Simulation summary

compound; space group; system; method; N(E) within ~0.4 eV of E_F [states/eV per atom]
romarchite (SnO); -; neutral tin self-interstitial, 32-atom simulation cell; DFT-LDA; 0.113
orthorhombic TaTi3Si4; Pmmm, orthorhombic; neutral silicon-on-titanium antisite (site 2 of 3), 32-atom simulation cell; DFT (PBE); 0.577